Na2 S4 W1 (space group Fd-3m) was studied in HSE06@PBE, where its computed Eg (direct) equals 2.771 eV.
F4 Fe1 K1 Na1 (space group I4mm) (under 12 GPa pressure) was studied in DFT (r2SCAN), where its largest local magnetic moment (spin contribution) equals 3.324 Bohr magnetons.
Within GFN1-xTB (tight binding), titanium dioxide (space group Fd-3m) (+1.2% (001) biaxial strain) is found to have an electron effective mass m* of 1.78 m_0. In experiments on unstrained TiO2 (anatase, I41/amd), the electron mass is 1 m_e (approximate).
Ge1 O6 Ti2 (space group C222) was studied in rigid-ion Morse (force field), where its modulus of rigidity (Hill average) equals 18.59 GPa, its E_Hill equals 52.45 GPa, its polycrystalline Poisson's ratio ν (Hill average) equals 0.411, its longitudinal sound velocity vl (polycrystalline) equals 6.814 km/s, its polycrystalline shear wave velocity equals 2.654 km/s and its Debye temperature (elastic) equals 338.8 K.
Within DFT (LDA), Hf2Pb3C3Sn2 (space group R3m) is found to have a ρ of 10.23 g cm⁻³, a mean NN distance of 2.378 Å, a length of lattice vector a of 3.453 Å, a lattice parameter c of 59.06 Å and a mean radius of the first coordination shell around the hafnium site of 2.999 Å.
Within PET-MAD-S 1.6 (machine-learned potential), Pb3 Se1 Te3 Zn1 (space group R3m) is found to have an E_form of -0.42 eV/atom.
Within DFT (r2SCAN), N1 P1 Sr2 Tl2 (space group Pmmm) (under 1 GPa pressure) is found to have a length of lattice vector a of 4.521 Å, a b-axis lattice constant of 4.950 Å, a lattice parameter c of 7.335 Å, a ρ of 6.363 g cm⁻³, a mean NN distance of 2.572 Å and a d_min(Sr–first shell) of 2.979 Å.
Mn1 N2 Na4 S1 (space group P4/mmm) (under 4.5 GPa pressure) was studied in rSCAN, where its density of states within about 0.2 eV of the Fermi energy equals 0.227 states/eV per atom.